Simulation summary

aqueous [Ba(C2H3O2)(H2O)7]⁺, dodecahedral, singlet, ligand bound by 1 carboxyl O; ligand, in any protonation state: acetate
functional: B3LYP-D4/C-PCM with 12 explicit outer waters
mean barium–carboxyl oxygen bond length: 2.805 angstrom
average Ba–O distance to the coordinated water molecules: 2.868 angstrom
number of hydrogen bonds donated to outer-sphere water molecules: 12
number of HOH···solute hydrogen bonds from the outer waters: 8